Relaxed structures from a DFT study of N on O's site near the interface of amorphous HfO2 on amorphous In3GaZn2O8

They can include metastable forms and reference structures, such as a clean host or a free molecule. Learned potentials proposed many of the starting structures, and made any amorphous part.

A periodic cell (Ga10Hf40In30NO159Zn20, charge +5), relaxed in r2SCAN:
260
Lattice="11 0 0 0 11 0 0 0 26.6804" pbc="T T T"
In 1.756 9.253 0.262
O 4.396 5.736 0.353
O 5.099 0.002 0.51
Ga 0.864 4.083 0.723
O 3.499 8.258 0.748
In 9.656 1.833 0.912
O 10.533 5.387 0.895
Zn 5.06 1.872 1.049
O 0.446 7.772 1.134
O 7.013 5.303 1.42
Zn 6.94 7.399 1.425
O 7.448 9.645 1.477
O 8.89 7.341 1.637
In 9.655 9.397 1.765
O 0.6 2.619 1.893
O 0.739 10.202 1.911
In 1.898 0.952 1.974
O 1.972 5.044 1.978
In 4.888 9.505 1.956
In 3.68 6.513 2.118
Zn 7.234 0.431 2.197
In 8.898 5.239 2.292
O 9.265 0.41 2.423
O 3.579 2.167 2.401
Zn 5.89 4.131 2.412
Ga 0.763 6.44 2.406
O 6.403 2.279 2.475
O 9.164 3.193 2.753
O 5.419 7.609 2.77
O 3.161 10.414 2.95
Zn 3.021 3.793 3.27
O 2.136 7.289 3.371
O 4.603 5.023 3.515
O 5.814 10.714 3.53
O 10.539 5.844 3.649
In 1.598 9.228 3.706
Zn 4.29 0.889 3.782
Zn 7.735 2.437 3.873
In 0.014 3.423 3.919
O 10.324 9.103 3.89
O 0.734 1.31 4.213
O 7.925 5.619 4.227
In 9.999 0.158 4.421
In 5.836 6.57 4.623
In 9.273 7.379 4.557
O 8.048 0.693 4.834
O 1.868 3.919 4.816
O 7.33 8.067 4.941
In 6.681 9.935 5.264
O 3.548 1.366 5.462
O 7.081 3.111 5.614
O 9.834 3.637 5.656
Ga 8.129 4.641 5.807
O 3.975 6.981 5.772
O 1.927 9.342 5.806
In 1.581 1.187 6.145
In 2.72 5.332 6.071
O 6.358 5.477 6.373
O 10.05 7.806 6.446
O 10.68 0.117 6.478
O 4.855 9.727 6.465
Ga 3.426 8.531 6.579
In 7.731 1.433 6.777
Zn 5.5 3.592 6.786
Zn 0.261 9.233 6.84
Ga 4.321 0.457 6.855
O 7.598 10.371 7.117
O 5.679 1.545 7.354
O 3.817 4.231 7.436
O 1.153 5.687 7.376
In 10.817 4.107 7.467
O 8.846 5.229 7.495
O 2.817 0.38 7.906
O 0.846 2.297 7.877
Ga 9.286 7.023 7.86
Zn 6.295 6.371 7.986
O 8.92 2.182 8.254
O 3.035 8.184 8.411
In 10.382 0.67 8.557
O 7.691 7.566 8.56
O 6.236 3.735 8.82
O 0.436 9.806 8.772
Zn 1.52 6.818 8.917
In 7.242 9.574 8.946
Zn 2.264 2.034 9.179
Zn 5.725 1.857 9.299
In 8.184 3.935 9.272
O 10.515 7.162 9.272
In 4.275 4.55 9.475
In 2.426 9.955 9.494
O 10.238 4.496 9.583
O 5.479 6.303 9.711
O 9.088 10.169 9.748
O 4.017 2.518 9.861
O 6.517 0.32 10.077
O 2.763 5.924 10.218
Ga 10.508 8.935 10.283
In 4.066 7.617 10.517
O 2.209 0.664 10.635
O 10.447 1.223 10.641
O 6.259 8.835 10.701
Ga 9.865 6.11 10.757
O 1.351 8.297 10.797
O 8.096 5.358 11.018
In 8.405 0.665 11.14
O 8.341 2.783 11.113
O 1.653 3.152 11.101
O 3.842 9.588 11.064
In 10.615 3.21 11.161
In 7.032 7.069 11.329
O 9.171 7.809 11.308
Ga 5.499 10.391 11.541
Zn 0.809 0.406 11.891
In 3.498 1.994 11.872
In 2.057 4.963 11.988
O 4.003 4.114 12.094
O 10.818 5.274 12.13
O 10.72 9.835 12.168
O 5.385 1.134 12.382
Zn 7.568 3.92 12.394
O 5.074 6.89 12.433
O 7.634 10.524 12.73
In 1.208 8.404 12.87
In 9.033 8.911 13.135
Ga 4.871 5.223 13.22
N 9.251 1.88 13.311
O 2.293 0.975 13.379
O 10.471 1.496 13.372
O 2.1 6.481 13.443
O 5.102 9.953 13.588
O 6.437 4.41 13.741
O 7.493 7.573 13.654
O 9.036 3.006 13.779
O 10.539 7.618 13.934
Zn 5.655 8.136 13.899
O 1.078 3.867 13.965
Hf 6.312 0.475 14.225
Hf 0.134 5.696 14.294
Zn 3.285 10.467 14.253
O 2.33 8.768 14.607
Hf 1.178 2.061 14.783
O 4.196 5.297 14.957
O 5.128 1.983 15.065
O 9.422 5.306 15.239
O 8.097 0.38 15.301
Zn 7.913 6.635 15.316
O 0.667 10.824 15.333
Hf 3.069 6.992 15.375
O 4.861 7.982 15.642
Zn 9.927 0.287 15.669
Hf 5.718 3.933 15.739
O 10.51 2.221 15.877
O 1.298 6.053 15.946
O 2.485 2.437 16.203
O 3.162 10.757 16.224
O 5.867 10.832 16.182
O 7.421 2.787 16.289
O 6.726 5.514 16.407
Hf 9.246 3.7 16.496
Hf 1.518 9.707 16.756
Hf 4.333 1.253 16.872
O 7.676 7.982 16.859
Hf 5.808 8.944 17.166
Hf 7.676 0.91 17.296
O 4.668 3.432 17.343
O 2.565 7.861 17.29
O 10.801 8.219 17.356
O 0.13 4.218 17.55
O 9.483 10.72 17.561
Hf 1.984 3.346 17.925
Hf 0.847 6.543 17.92
O 8.687 4.757 18.079
O 9.141 2.115 18.225
O 5.919 1.296 18.32
Hf 9.034 8.781 18.281
Hf 7.056 6.036 18.351
O 5.378 7.429 18.44
O 4.508 9.914 18.496
O 7.238 10.04 18.466
O 1.29 10.706 18.45
O 3.326 1.9 18.666
O 2.256 5.154 18.788
O 0.821 2.176 19.065
Hf 10.45 0.591 19.247
Hf 10.062 3.728 19.443
O 6.008 4.82 19.356
O 8.364 7.225 19.436
Hf 5.223 3.029 19.485
O 10.709 5.891 19.541
Hf 3.712 8.167 19.48
O 1.548 7.679 19.689
O 10.046 9.51 19.9
Hf 5.908 10.727 20.039
Hf 2.502 0.688 20.117
O 6.815 2.43 20.496
O 8.671 4.545 20.649
O 4.509 1.041 20.718
O 9.809 1.977 20.679
O 3.653 6.58 20.72
O 2.704 9.717 20.726
Hf 1.561 5.747 20.757
O 5.079 9.052 20.907
O 0.613 0.2 20.982
O 0.481 3.994 21.037
O 4.277 3.709 21.158
Hf 9.301 6.367 21.161
Hf 0.696 9.085 21.201
O 7.36 10.651 21.344
O 2.283 1.933 21.716
O 0.138 6.992 21.866
Hf 7.52 3.473 21.983
Hf 0.288 2.131 22.117
O 8.034 7.626 22.073
Hf 4.444 5.498 22.289
O 6.449 5.193 22.392
O 2.281 5.627 22.609
Hf 3.904 9.138 22.638
Hf 4.158 2.155 22.671
Hf 8.208 9.539 22.669
O 1.963 8.577 22.816
O 10.23 9.41 22.756
O 8.908 5.372 23.043
O 4.215 0.034 23.111
O 6.215 2.355 23.226
O 8.947 2.609 23.245
O 4.819 7.383 23.29
O 0.609 0.671 23.709
O 4.067 4.042 23.652
O 0.475 3.256 23.808
Hf 7.297 6.587 23.814
Hf 1.385 6.889 23.888
O 8.638 10.92 24.245
O 7.298 8.641 24.267
Hf 9.758 4.207 24.534
O 3.227 1.822 24.551
Hf 7.541 1.7 24.669
Hf 10.525 10.245 24.689
O 6.155 0.184 24.91
O 10.958 5.91 24.907
O 3.749 9.196 24.865
O 5.782 5.8 24.991
O 2.828 6.311 25.1
O 0.607 8.501 25.245
Hf 4.15 0.119 25.267
Hf 1.205 1.888 25.263
O 8.069 3.51 25.459
O 8.443 6.25 25.488
Hf 3.886 4.318 25.623
Hf 4.523 7.383 25.613
Hf 7.303 9.89 26.077
O 10.872 0.551 26.19
O 10.627 3.12 26.177
O 9.311 9.137 26.216
O 5.328 3.143 26.337
O 2.2 3.492 26.284
Zn 6.79 4.678 26.293
Hf 10.063 7.107 26.36
O 2.412 0.312 26.514
O 7.941 0.963 26.636
O 6.067 8.293 26.569

A periodic cell (Ga10Hf40In30NO159Zn20, charge +5), relaxed in HSE06:
260
Lattice="11 0 0 0 11 0 0 0 26.6804" pbc="T T T"
O 5.252 3.366 0.012
In 1.73 9.254 0.265
O 4.376 5.856 0.359
O 5.082 10.983 0.497
Ga 0.826 4.089 0.732
O 3.488 8.317 0.745
In 9.645 1.832 0.926
O 10.495 5.395 0.917
Zn 5.031 1.799 1.087
O 0.45 7.769 1.113
O 7.05 5.369 1.409
Zn 6.927 7.432 1.418
O 7.434 9.689 1.472
O 8.888 7.384 1.607
In 9.614 9.424 1.774
In 1.876 0.942 1.919
O 0.588 2.603 1.895
O 1.948 5.076 1.942
O 0.691 10.208 1.895
In 4.846 9.528 1.97
Zn 5.762 4.113 2.065
In 3.649 6.567 2.129
Zn 7.213 0.435 2.274
In 8.883 5.268 2.335
O 9.244 0.429 2.448
O 3.534 2.135 2.409
Ga 0.731 6.447 2.399
O 6.403 2.27 2.47
O 9.16 3.22 2.784
O 5.398 7.647 2.763
O 3.1 10.415 2.932
Zn 3.019 3.818 3.196
O 2.099 7.324 3.343
O 4.62 5.023 3.384
O 5.747 10.708 3.553
O 10.501 5.929 3.658
In 1.527 9.244 3.675
Zn 4.205 0.875 3.808
Zn 7.676 2.493 3.885
In 10.986 3.382 3.941
O 10.269 9.122 3.904
O 0.635 1.313 4.299
O 7.927 5.637 4.262
In 9.929 0.15 4.463
In 5.826 6.523 4.558
In 9.248 7.404 4.613
O 1.843 3.957 4.713
O 7.986 0.679 4.861
O 7.289 8.062 4.928
In 6.599 9.901 5.267
O 3.47 1.333 5.49
O 7.08 3.117 5.658
O 9.81 3.668 5.667
O 3.913 6.949 5.67
Ga 8.117 4.654 5.833
O 1.847 9.368 5.755
In 2.655 5.317 6.004
In 1.528 1.087 6.183
O 6.337 5.512 6.354
O 4.755 9.702 6.423
O 10.624 0.052 6.535
O 9.963 7.824 6.531
Ga 3.339 8.489 6.485
In 7.658 1.398 6.797
Zn 5.479 3.61 6.755
Ga 4.275 0.432 6.865
Zn 0.26 9.191 6.907
O 7.425 10.347 7.143
O 5.61 1.558 7.347
O 1.065 5.572 7.289
O 3.799 4.277 7.365
In 10.752 4.012 7.494
O 8.8 5.231 7.547
O 2.77 0.351 7.915
O 0.818 2.234 7.919
Ga 9.25 7.002 7.945
Zn 6.222 6.408 7.954
O 8.897 2.183 8.219
O 2.805 8.095 8.236
In 10.358 0.652 8.563
O 7.636 7.548 8.696
O 6.189 3.794 8.813
Zn 1.501 6.693 8.78
O 0.445 9.764 8.888
In 7.118 9.591 8.995
Zn 2.228 1.938 9.266
Zn 5.661 1.898 9.285
In 8.141 3.903 9.282
O 10.566 7.16 9.32
In 4.212 4.558 9.385
In 2.503 9.869 9.447
O 10.197 4.464 9.612
O 9.027 10.2 9.636
O 5.346 6.403 9.67
O 3.972 2.559 9.881
O 6.526 0.388 10.028
O 2.644 5.759 10.171
Ga 10.341 8.966 10.231
O 4.407 9.486 10.292
O 10.431 1.175 10.635
O 2.362 0.515 10.708
In 3.833 7.498 10.674
Ga 9.858 6.072 10.789
O 8.055 5.359 11.006
O 1.961 8.341 11.032
In 8.365 0.652 11.083
O 8.251 2.745 11.086
In 6.946 7.068 11.073
O 6.809 9.069 11.106
O 1.609 3.016 11.153
In 10.575 3.169 11.172
O 9.187 7.767 11.272
Ga 5.514 10.407 11.472
Zn 0.839 0.375 11.841
In 3.528 1.972 11.904
In 2.021 4.851 12.012
O 10.786 9.711 12.003
O 10.84 5.27 12.135
O 3.959 4.083 12.184
O 5.414 1.107 12.355
Zn 7.545 3.916 12.382
O 5.088 6.872 12.392
In 1.2 8.354 12.926
O 7.917 10.785 12.914
In 8.986 8.896 13.047
N 9.808 2.364 13.148
Ga 4.865 5.221 13.245
O 2.342 0.941 13.409
O 10.387 1.295 13.457
O 2.114 6.417 13.467
O 5.108 9.94 13.479
O 6.427 4.399 13.746
O 8.81 2.67 13.762
O 7.536 7.644 13.784
O 10.52 7.593 13.906
Zn 5.699 8.137 13.867
O 1.038 3.797 13.966
Hf 6.34 0.46 14.242
Hf 0.158 5.671 14.298
Zn 3.331 10.427 14.305
O 2.315 8.758 14.644
Hf 1.237 1.991 14.826
O 4.231 5.315 14.99
O 5.191 1.985 15.072
O 9.439 5.23 15.202
Zn 7.973 6.638 15.35
Hf 3.079 6.988 15.404
O 0.634 10.843 15.38
O 8.024 0.326 15.468
Zn 9.875 0.379 15.59
O 4.863 7.995 15.617
O 10.531 2.277 15.843
Hf 5.76 3.938 15.761
O 1.295 6.051 15.962
O 5.76 10.776 16.138
O 2.512 2.462 16.217
O 3.111 10.798 16.244
O 7.442 2.802 16.359
O 6.78 5.505 16.424
Hf 9.264 3.704 16.552
Hf 1.494 9.711 16.78
Hf 4.351 1.257 16.87
O 7.686 7.956 16.931
Hf 5.82 8.932 17.16
O 4.685 3.419 17.344
O 2.562 7.858 17.301
Hf 7.71 0.935 17.375
O 10.81 8.222 17.381
O 0.159 4.227 17.59
O 9.515 10.741 17.61
Hf 2.012 3.358 17.948
Hf 0.861 6.546 17.94
O 8.736 4.8 18.113
O 9.195 2.141 18.24
O 5.913 1.282 18.333
Hf 9.046 8.809 18.304
Hf 7.087 6.055 18.364
O 5.375 7.417 18.434
O 4.522 9.888 18.505
O 7.238 10.05 18.458
O 1.311 10.708 18.481
O 3.348 1.908 18.678
O 2.277 5.165 18.806
O 0.863 2.183 19.09
Hf 10.491 0.599 19.264
O 6.027 4.818 19.336
Hf 5.242 3.034 19.499
Hf 10.102 3.742 19.477
O 8.39 7.243 19.466
Hf 3.734 8.155 19.494
O 10.741 5.9 19.574
O 1.571 7.681 19.706
O 10.068 9.519 19.928
Hf 5.899 10.71 20.036
Hf 2.525 0.7 20.134
O 6.842 2.458 20.495
O 4.53 1.045 20.729
O 9.85 1.985 20.689
O 8.701 4.556 20.669
O 2.723 9.722 20.74
Hf 1.585 5.762 20.778
O 3.661 6.578 20.756
O 5.087 9.04 20.914
O 0.645 0.209 21.001
O 0.513 4.002 21.055
O 4.321 3.716 21.198
Hf 9.322 6.379 21.173
Hf 0.718 9.096 21.213
O 7.368 10.643 21.321
O 2.312 1.945 21.735
O 0.159 6.997 21.889
Hf 7.519 3.508 21.988
Hf 0.315 2.142 22.127
O 8.054 7.639 22.082
Hf 4.442 5.503 22.34
O 6.452 5.226 22.397
O 2.287 5.624 22.636
Hf 3.909 9.145 22.639
Hf 4.178 2.166 22.697
Hf 8.232 9.552 22.651
O 1.976 8.572 22.82
O 10.252 9.421 22.764
O 4.221 0.042 23.119
O 8.901 5.391 23.05
O 6.235 2.369 23.229
O 8.96 2.635 23.231
O 4.84 7.404 23.295
O 0.624 0.691 23.72
O 4.098 4.039 23.714
O 0.47 3.268 23.823
Hf 7.286 6.624 23.802
Hf 1.377 6.899 23.897
O 8.657 10.931 24.216
O 7.312 8.677 24.251
Hf 9.754 4.227 24.536
Hf 7.586 1.699 24.637
O 3.251 1.827 24.588
Hf 10.536 10.262 24.692
O 3.732 9.203 24.846
O 6.156 0.23 24.922
O 10.949 5.929 24.925
O 5.767 5.829 24.993
O 2.837 6.321 25.097
O 0.608 8.521 25.243
Hf 4.144 0.11 25.263
Hf 1.204 1.914 25.269
O 8.041 3.522 25.421
O 8.429 6.258 25.479
Hf 4.526 7.428 25.622
Hf 3.861 4.401 25.675
Hf 7.31 9.925 26.074
O 10.877 0.578 26.187
O 10.599 3.132 26.188
O 9.315 9.167 26.213
O 2.174 3.53 26.28
Zn 6.879 4.793 26.258
Hf 10.041 7.127 26.382
O 2.401 0.302 26.512
O 6.082 8.326 26.543
O 7.977 0.981 26.593

A periodic cell (Ga10Hf40In30NO159Zn20, charge +4, net moment 1 μB), relaxed in HSE06:
260
Lattice="11 0 0 0 11 0 0 0 26.6804" pbc="T T T"
O 5.254 3.369 0.022
In 1.748 9.275 0.269
O 4.388 5.871 0.35
O 5.092 10.992 0.514
Ga 0.85 4.098 0.732
O 3.507 8.335 0.75
In 9.661 1.841 0.924
O 10.515 5.401 0.895
Zn 5.036 1.806 1.118
O 0.466 7.779 1.107
O 7.071 5.378 1.401
Zn 6.948 7.451 1.436
O 7.462 9.697 1.478
O 8.912 7.393 1.621
In 9.657 9.428 1.775
O 0.617 2.62 1.899
O 1.972 5.084 1.943
O 0.736 10.209 1.913
In 1.895 0.955 1.981
In 4.854 9.545 1.996
Zn 5.794 4.119 2.074
In 3.674 6.574 2.126
Zn 7.239 0.423 2.32
In 8.908 5.263 2.322
O 9.284 0.43 2.438
Ga 0.763 6.462 2.394
O 3.561 2.143 2.472
O 6.443 2.272 2.453
O 9.196 3.218 2.765
O 5.409 7.659 2.771
O 3.126 10.426 2.988
Zn 3.052 3.845 3.246
O 2.126 7.339 3.338
O 4.649 5.042 3.377
O 10.534 5.919 3.636
O 5.768 10.709 3.586
In 1.566 9.246 3.729
Zn 4.23 0.876 3.88
Zn 7.714 2.503 3.87
In 0.033 3.401 3.945
O 10.317 9.136 3.907
O 7.959 5.635 4.241
O 0.724 1.311 4.284
In 9.976 0.181 4.451
In 5.832 6.544 4.581
In 9.266 7.402 4.567
O 8.02 0.681 4.83
O 1.869 4.018 4.751
O 7.316 8.078 4.866
In 6.645 9.903 5.302
O 3.543 1.333 5.585
O 7.082 3.098 5.624
O 9.847 3.667 5.646
O 3.908 6.985 5.743
Ga 8.119 4.638 5.811
O 1.905 9.376 5.827
In 2.658 5.347 6.109
In 1.578 1.058 6.212
O 6.345 5.492 6.306
O 10.644 0.086 6.504
O 10.037 7.779 6.457
O 4.83 9.737 6.508
Ga 3.409 8.532 6.598
In 7.677 1.402 6.774
Zn 5.481 3.592 6.771
Zn 0.227 9.215 6.868
Ga 4.349 0.465 6.997
O 7.542 10.349 7.143
O 3.782 4.232 7.416
O 1.109 5.613 7.443
O 5.692 1.575 7.486
In 10.775 4.025 7.499
O 8.838 5.191 7.508
O 0.841 2.238 7.894
Ga 9.274 6.977 7.861
O 2.818 0.336 7.998
Zn 6.343 6.165 8.05
O 8.937 2.203 8.154
O 2.996 8.176 8.419
O 7.661 7.511 8.514
In 10.331 0.667 8.576
O 6.238 3.946 8.657
O 0.385 9.806 8.802
Zn 1.505 6.793 8.96
In 7.198 9.473 8.965
Zn 2.268 2.007 9.227
In 8.157 3.865 9.28
O 10.475 7.115 9.285
In 4.251 4.526 9.438
Zn 5.856 1.927 9.481
O 10.169 4.411 9.644
In 2.363 9.915 9.559
O 5.484 6.242 9.781
O 9.033 10.137 9.753
O 4.061 2.509 9.896
O 6.363 0.118 10.034
O 2.794 5.914 10.228
Ga 10.459 8.897 10.286
In 4.113 7.581 10.53
O 10.23 1.336 10.608
O 2.097 0.638 10.696
O 7.464 2.531 10.769
Ga 9.83 6.066 10.773
O 1.298 8.254 10.788
O 6.239 8.714 10.792
O 1.706 3.184 11.018
In 8.26 0.63 11.093
O 8.111 5.218 11.109
O 3.784 9.516 11.09
In 10.712 3.257 11.262
O 9.11 7.751 11.298
In 7.01 6.934 11.413
Ga 5.431 10.315 11.542
Zn 0.618 0.466 11.872
In 3.49 1.967 11.889
In 2.107 4.971 11.997
O 10.919 5.366 12.099
O 10.697 9.787 12.139
O 3.983 4.064 12.183
Zn 7.346 3.659 12.309
O 5.363 1.065 12.372
O 5.053 6.836 12.486
O 7.715 10.547 12.778
In 1.2 8.386 12.857
N 9.745 2.497 13.048
In 9.02 8.873 13.105
Ga 4.838 5.19 13.292
O 2.388 1 13.437
O 10.499 1.405 13.364
O 8.51 2.377 13.388
O 2.13 6.498 13.459
O 5.136 9.932 13.595
O 7.498 7.548 13.667
O 6.407 4.372 13.753
O 1.14 3.876 13.884
O 10.535 7.604 13.923
Zn 5.66 8.112 13.907
Hf 6.34 0.469 14.22
Hf 0.157 5.682 14.269
Zn 3.313 10.462 14.287
O 2.283 8.796 14.611
Hf 1.215 2.071 14.753
O 4.2 5.306 15.033
O 5.153 1.972 15.073
O 9.436 5.234 15.171
Zn 9.87 0.512 15.283
Zn 7.951 6.6 15.307
O 8.061 0.23 15.381
Hf 3.057 7.013 15.387
O 0.632 10.93 15.397
O 4.851 7.989 15.648
Hf 5.749 3.908 15.744
O 10.484 2.366 15.754
O 1.289 6.052 15.941
O 2.482 2.448 16.216
O 5.836 10.824 16.187
O 7.441 2.742 16.296
O 3.145 10.763 16.259
O 6.803 5.461 16.411
Hf 9.221 3.715 16.53
Hf 1.468 9.749 16.747
Hf 4.353 1.248 16.879
O 7.679 7.945 16.888
Hf 5.817 8.941 17.165
Hf 7.724 0.872 17.308
O 4.696 3.402 17.35
O 2.543 7.869 17.282
O 10.805 8.218 17.36
O 0.151 4.229 17.578
O 9.502 10.728 17.608
Hf 2.003 3.354 17.931
Hf 0.867 6.551 17.918
O 8.725 4.795 18.12
O 9.193 2.136 18.207
O 5.945 1.279 18.345
Hf 7.081 6.052 18.349
Hf 9.051 8.804 18.28
O 5.378 7.424 18.436
O 4.527 9.898 18.51
O 7.238 10.022 18.457
O 1.306 10.71 18.475
O 3.349 1.911 18.682
O 2.276 5.169 18.792
O 0.857 2.182 19.077
Hf 10.481 0.597 19.235
O 6.027 4.818 19.332
O 8.381 7.237 19.45
Hf 5.249 3.027 19.492
Hf 10.096 3.734 19.452
Hf 3.732 8.165 19.49
O 10.743 5.906 19.561
O 1.577 7.684 19.699
O 10.071 9.5 19.916
Hf 5.911 10.724 20.027
Hf 2.518 0.704 20.126
O 6.841 2.464 20.512
O 4.531 1.047 20.728
O 9.846 1.984 20.673
O 8.712 4.553 20.671
O 3.666 6.582 20.746
O 2.724 9.729 20.735
Hf 1.585 5.761 20.76
O 5.088 9.05 20.912
O 0.637 0.211 20.99
O 0.514 4 21.041
O 4.323 3.719 21.195
Hf 9.327 6.38 21.152
Hf 0.718 9.098 21.198
O 7.375 10.646 21.32
O 2.311 1.943 21.733
O 0.163 6.999 21.878
Hf 7.527 3.516 21.991
Hf 0.311 2.145 22.113
O 8.065 7.64 22.076
Hf 4.446 5.507 22.329
O 6.456 5.235 22.394
O 2.291 5.626 22.623
Hf 3.917 9.156 22.635
Hf 8.241 9.553 22.646
Hf 4.184 2.168 22.69
O 1.984 8.579 22.814
O 10.262 9.422 22.759
O 8.908 5.392 23.048
O 4.236 0.049 23.124
O 6.242 2.375 23.238
O 8.973 2.635 23.227
O 4.841 7.413 23.292
O 0.633 0.695 23.717
O 4.106 4.047 23.71
O 0.478 3.268 23.815
Hf 7.3 6.628 23.797
Hf 1.392 6.905 23.884
O 7.324 8.681 24.248
O 8.669 10.933 24.209
Hf 9.771 4.23 24.529
Hf 7.6 1.702 24.636
O 3.26 1.831 24.585
Hf 10.549 10.264 24.686
O 6.169 0.234 24.935
O 10.961 5.937 24.911
O 3.741 9.216 24.851
O 5.781 5.837 24.99
O 2.852 6.333 25.088
O 0.625 8.528 25.243
Hf 4.159 0.121 25.273
Hf 1.219 1.914 25.269
O 8.055 3.529 25.415
O 8.443 6.27 25.477
Hf 4.542 7.442 25.621
Hf 3.878 4.412 25.671
Hf 7.33 9.931 26.082
O 10.896 0.573 26.185
O 10.617 3.132 26.186
O 9.331 9.17 26.213
O 2.187 3.545 26.266
Zn 6.894 4.802 26.255
Hf 10.062 7.132 26.374
O 2.423 0.327 26.532
O 6.103 8.33 26.546
O 8.004 0.985 26.582
